| Compound | Space group | System | Theory | Result |
|---|---|---|---|---|
| CaSnO$_3$(100) surface | Pnma | - | r²SCAN | surface formation energy 1.44 J/m2 |
| Tl2BeSiTe4 | I-42m | - | HSE | calculated smallest direct band-gap energy E$_g$,dir 0.91 eV; calculated band gap including spin-orbit coupling 0.60 eV |
| Co$_2$FePb(111) surface | Fm-3m | - | r²SCAN | work function φ 3.77 eV |
| NaAg$_3$TiSe$_4$ | P-43m | - | r2SCAN+rVV10 | calculated density 4.97 g cm⁻³; decomposition energy (negative if stable) 23 meV atom⁻¹; cohesive energy (E$_{coh}$) 3.64 eV per atom |
| SrZrSe$_3$ | Pnma | - | HSEsol | calculated smallest direct band-gap energy E$_g$,dir 0.62 eV; calculated band gap including spin-orbit coupling 0.56 eV; calculated density 5.50 g cm⁻³; decomposition energy (negative if stable) 8 meV atom⁻¹ |
| YMgCu10 | Pmmm | - | r²SCAN | bulk modulus 121 GPa |
| LiBa$_4$CuO$_4$(CO$_3$)$_2$ | I-42m | - | r2SCAN+U | crystal elongation from the Wulff construction 1; flatness of the equilibrium crystal habit 1.07; largest {hkl} Wulff area fraction 51 %; surface energy weighted by Wulff facet area fractions 0.64 J/m2; energy of formation of a 5 nm nanocrystal -2.306 eV per atom; Wadell sphericity of the Wulff polyhedron 0.92 |
| monoclinic AlNbO$_4$ | - | - | HSE | calculated smallest direct band-gap energy E$_g$,dir 5.47 eV; calculated density 4.36 g cm⁻³; decomposition energy (negative if stable) -31 meV atom⁻¹ |
| CsBaBi(011) surface | Pnma | - | r2SCAN+rVV10 | surface formation energy 0.41 J/m2 |
| Ta$_2$NbS$_6$ | P-31m | - | r2SCAN+D4 | bulk modulus 44 GPa |
| CuZn$_2$GaTe$_4$ | I-42m | - | r²SCAN | calculated density 5.76 g cm⁻³; decomposition energy (negative if stable) 5 meV atom⁻¹; cohesive energy (E$_{coh}$) 2.80 eV per atom |
| AgZn3InS5 | C2221 | neutral Ag vacancy, Ag-rich | r2SCAN+rVV10 | energy of formation 0.84 eV |